First-principles data

According to DFT-r2SCAN, ThSi [P6_3/mmc] (-3% strain applied along the [0001] axis) (remark: doubtful) has a density of states within about 0.2 eV of the Fermi level of 0.327 states/eV per atom and an energy relative to the unstrained cell of 18.43 meV/atom. According to DFT-PBEsol, a sheet of NbWS4 (+2% uniaxial strain in its plane, at right angles to a shortest lattice vector) has a density of states within about 0.2 eV of the Fermi level of 0.445 states/eV per atom, an energy relative to the unstrained cell of 3.943 meV/atom and a uniaxial stress, positive in tension of 2.274 N/m. At the r2SCAN+rVV10 level, Ti2PtPdSi4 [Pm] (+2% strain applied along the [010] axis) shows a density of states within about 0.2 eV of the Fermi level of 0.379 states/eV per atom. At the DFT-PBEsol level, Bi2TiAlO6 [I4/m] (pressurized to 3 GPa) (remark: doubtful) shows a density of states within about 0.2 eV of the Fermi level of 0.327 states/eV per atom. According to LAK, HfTiB4 [P6/mmm] has a density of states within about 0.2 eV of the Fermi level of 0.118 states/eV per atom. According to DFT (LDA), WRu3 [P2/m] (cell parameters taken from WMo3) has a density of states within about 0.2 eV of the Fermi level of 0.963 states/eV per atom and a mean Fermi velocity of 3.327 10⁵ m/s. According to DFT-PBE, Fe6CoPt [P4/mmm] (+1% biaxial strain in (001), no Poisson relaxation) has a density of states within about 0.2 eV of the Fermi level of 0.600 states/eV per atom, a spin polarisation near the Fermi level of -39.11 % and a largest spin moment on one atom of 2.772 μB. At the rev-vdW-DF2 level, Ni3GeO4 [Cm] (+2% uniaxial strain along [001], other dimensions held) shows a density of states within about 0.2 eV of the Fermi level of 0.494 states/eV per atom, a spin polarisation near the Fermi level of -13.67 %, a largest spin moment on one atom of 1.425 μB, an energy relative to the unstrained cell of 2.296 meV/atom and a uniaxial stress, positive in tension of 2.555 GPa.